[PBE0-D3(BJ)//ωB97X-D3(BJ)] gas-phase abstraction Co(tmeda)Cl2 + H → Co(CH3N(CH3)CH2CHN(CH3)CH3)Cl2 + H2, tmeda: tetramethylethylenediamine (remark: the same calculation in ωB97M-V missed its lab check on activation energies; spin-contaminated; part of the path wasn't followed, so the barrier may be higher): enthalpy of activation at 298 K (triplet pathway, from separated reactants) = 17.0 kJ mol⁻¹
[rev-vdW-DF2] clean Cu(111) single-crystal surface, ordered monolayer of the thiol C18H38S (R-SH → RS* + ½ H2, R = octadecyl), 4.55 molecules per nm², 1 per cell (remark: this kind of calculation missed its lab check; without the metal adatoms that real thiolates bind; such tilts were far too large): chain tilt angle from the surface normal = 39 °